Task: estimate the PET-OMat-S (machine-learned potential) result for Sr3Ca3Pt3Ag2Au in C2.
Answer: lowest zone-centre optic mode frequency (negative when imaginary) 49.11 cm-1

Task: estimate the GGA-PBEsol result for Cd₃Mg₂Te₅ in R3m (-2% biaxial strain in the (10-10) plane).
Answer: lowest zone-centre optic mode frequency (negative when imaginary) 18.81 cm-1

Q: What does DFT-LDA give for TaScO₄ in I-4m2?
A: The lowest zone-centre optic mode frequency (negative when imaginary) is 118.7 cm-1, the average electronic part of the relative permittivity is 4.835, the orientationally averaged refractive index in the long-wavelength limit is 2.199 and the extraordinary minus ordinary refractive index is -0.086.

Q: What does HSE give for Cu3Au-type Ni₃Pt (+1.5% biaxial strain in the (001) plane)?
A: The lowest zone-centre optic mode frequency (negative when imaginary) is 139.8 cm-1.

Task: estimate the rigid-ion Morse (force field) result for ScZn3AlO6 in R3m.
Answer: lowest zone-centre optic mode frequency (negative when imaginary) 67.77 cm-1

Q: What does HSE give for Zn₃Mg₂S₃Te₂ in R3m (+2% uniaxial strain along [1-100])?
A: The lowest zone-centre optic mode frequency (negative when imaginary) is 29.69 cm-1.

Task: estimate the rVV10 result for Pt₄Te₄SSe₃ in Cm (on the lattice of Sn4Te4SSe3).
Answer: lowest zone-centre optic mode frequency (negative when imaginary) 65.10 cm-1

Task: estimate the GGA-PBEsol result for PtRhWV in Pmmm (+4.5% shear strain between [100] and [001]).
Answer: lowest zone-centre optic mode frequency (negative when imaginary) 105.2 cm-1

Task: estimate the GGA-PBEsol result for InTi₂C MAX phase.
Answer: lowest zone-centre optic mode frequency (negative when imaginary) 67.46 cm-1

Q: What does AM05 give for AlN in Fm-3m (-3.6% biaxial strain in the (001) plane, other dimensions held)?
A: The lowest zone-centre optic mode frequency (negative when imaginary) is 443.9 cm-1, the average electronic part of the relative permittivity is 4.949, the orientationally averaged refractive index in the long-wavelength limit is 2.225 and the extraordinary minus ordinary refractive index is 0.039.
Experiment gives unstrained AlN (P63mc) an electronic permittivity of 4.6 and a refractive index of 2.15 (infrared).

Q: What does r²SCAN give for PtPdH₆ in R-3?
A: The lowest zone-centre optic mode frequency (negative when imaginary) is 127.0 cm-1.

Task: estimate the GAM result for AlGa₃As₃Sb in R3m.
Answer: lowest zone-centre optic mode frequency (negative when imaginary) 41.71 cm-1